Simulation summary

## CaZn2Cu3 (Cmmm)
r²SCAN results
remark: doubtful
formation energy referenced to the P6/mmm phases of CaZn5 and CaCu5: -27.45 meV atom⁻¹